Calculated properties

| Crystal | Case | Method | Remark | Result |
|---|---|---|---|---|
| hydroxylated α-Al2O3(1-102), with 4.1 terminal OH and 4.1 bridging OH per nm² | surface O atom (bonded to H and Al, and to Hf of the adsorbate; 0.1 Å above the adsorbate-free surface's top heavy atom; one of 2 alike) beside the adsorbed product of the step O-H* + HfCl4 → O-HfCl3* + HCl, coverage 0.82 per nm² | HSE06 ΔSCF on r²SCAN+rVV10 geometries | its lab check passed, but had no case like this; the product may have lower forms | O 1s core-electron binding energy (CEBE) from the adsorbate-free substrate's vacuum level on a scale anchored to one measured line 537.17 eV; O 1s binding energy shift relative to the substrate peak 1.41 eV |
| orthorhombic Hf0.5Zr0.5O2 between TiN(111) electrodes | O atom (bonded to 3 Ti at 2.18 to 2.25 Å and 2 Zr at 2.26 to 2.27 Å; 1.3 Å outside the electrode's outer plane that the polarization points towards) in a stack | LAK ΔSCF on r²SCAN geometries | atoms' shifts narrowly missed their lab check; one small model of the interface; the stack's own moments are left out; the oxide's binding energies are probably too high | O 1s binding energy relative to the Fermi level, calibrated to one measured line 531.39 eV |